DFT (r2SCAN) run on Sc5GeS4 (space group I4/m) finished: ⟨V_Bader⟩(Sc) = 10.9 Å^3, ⟨V_Bader⟩(Ge) = 28.6 Å^3, ⟨V_Bader⟩(S) = 25.2 Å^3
DFT (r2SCAN) run on monoclinic Mg2Ag6Sn (space group C2/m, No. 12) finished: ⟨V_Bader⟩(Mg) = 6.3 Å^3, ⟨V_Bader⟩(Ag) = 21.0 Å^3, ⟨V_Bader⟩(Sn) = 25.6 Å^3
r2SCAN+rVV10 run on LiHF (space group Fmmm) finished: ⟨V_Bader⟩(Li) = 2.9 Å^3, ⟨V_Bader⟩(H) = 7.5 Å^3, ⟨V_Bader⟩(F) = 14.6 Å^3
DFT (r2SCAN) run on Sr2Ru3O8 (space group C2/m) finished: ⟨V_Bader⟩(Sr) = 17.8 Å^3, ⟨V_Bader⟩(Ru) = 11.5 Å^3, ⟨V_Bader⟩(O) = 13.7 Å^3
DFT (r2SCAN) run on tetragonal Sr2Ag4In3Sn (space group P-4m2, No. 115) finished: ⟨V_Bader⟩(Sr) = 21.3 Å^3, ⟨V_Bader⟩(Ag) = 26.1 Å^3, ⟨V_Bader⟩(In) = 26.4 Å^3, ⟨V_Bader⟩(Sn) = 29.2 Å^3
DFT (r2SCAN) run on rhombohedral K2SrCr2O8 (space group R-3m, No. 166) finished: ⟨V_Bader⟩(K) = 17.8 Å^3, ⟨V_Bader⟩(Sr) = 17.3 Å^3, ⟨V_Bader⟩(Cr) = 7.0 Å^3, ⟨V_Bader⟩(O) = 15.8 Å^3
DFT (r2SCAN) run on orthorhombic Ti4N (space group Cmmm, No. 65) finished: ⟨V_Bader⟩(Ti) = 15.3 Å^3, ⟨V_Bader⟩(N) = 11.5 Å^3
DFT (r2SCAN) run on monoclinic MgNb4Se8 (space group C2/m, No. 12) finished: ⟨V_Bader⟩(Mg) = 6.2 Å^3, ⟨V_Bader⟩(Nb) = 13.9 Å^3, ⟨V_Bader⟩(Se) = 28.6 Å^3
DFT (r2SCAN) run on trigonal BiAlSbO6 (space group P-31c, No. 163) finished: ⟨V_Bader⟩(Bi) = 15.6 Å^3, ⟨V_Bader⟩(Al) = 3.2 Å^3, ⟨V_Bader⟩(Sb) = 8.9 Å^3, ⟨V_Bader⟩(O) = 13.2 Å^3
r2SCAN+rVV10 run on Cs5HgBi2 (space group C2/c) finished: ⟨V_Bader⟩(Cs) = 45.8 Å^3, ⟨V_Bader⟩(Hg) = 42.8 Å^3, ⟨V_Bader⟩(Bi) = 68.6 Å^3
r2SCAN+rVV10 run on monoclinic HgNpO2(TeO3)2 (space group C2/m, No. 12) finished: ⟨V_Bader⟩(Hg) = 20.4 Å^3, ⟨V_Bader⟩(Np) = 14.4 Å^3, ⟨V_Bader⟩(Te) = 17.7 Å^3, ⟨V_Bader⟩(O) = 14.5 Å^3
r2SCAN+U run on monoclinic Mo4O4(PO4)5 (space group Cc, No. 9) finished: ⟨V_Bader⟩(Mo) = 8.9 Å^3, ⟨V_Bader⟩(P) = 2.8 Å^3, ⟨V_Bader⟩(O) = 15.7 Å^3
r2SCAN+rVV10 run on orthorhombic LuScS2Cl2 (space group Pmm2, No. 25) finished: ⟨V_Bader⟩(Lu) = 13.3 Å^3, ⟨V_Bader⟩(Sc) = 10.1 Å^3, ⟨V_Bader⟩(S) = 28.9 Å^3, ⟨V_Bader⟩(Cl) = 31.4 Å^3
r2SCAN+rVV10 run on orthorhombic Cs2SbAs2 (space group Fmmm, No. 69) finished: ⟨V_Bader⟩(Cs) = 41.6 Å^3, ⟨V_Bader⟩(Sb) = 45.8 Å^3, ⟨V_Bader⟩(As) = 38.2 Å^3
r2SCAN+rVV10 run on rhombohedral ZrBr (space group R-3m, No. 166) finished: ⟨V_Bader⟩(Zr) = 20.8 Å^3, ⟨V_Bader⟩(Br) = 29.4 Å^3
DFT (r2SCAN) run on orthorhombic CaRhGe2 (space group Immm, No. 71) finished: ⟨V_Bader⟩(Ca) = 13.4 Å^3, ⟨V_Bader⟩(Rh) = 21.6 Å^3, ⟨V_Bader⟩(Ge) = 21.0 Å^3